CrTa2O6 in P42/mnm | r2SCAN | formation energy from the elements: -2.85 eV atom⁻¹
tetragonal EuIr2P2 in P4/nmm | r2SCAN | formation energy from the elements: -1.00 eV atom⁻¹
monoclinic MnGaO3 in C2/m | r2SCAN+U+rVV10 | formation energy from the elements: -2.06 eV atom⁻¹
monoclinic Cs3(OH)3·2H2O in Pm | r2SCAN+rVV10 | formation energy from the elements: -1.36 eV atom⁻¹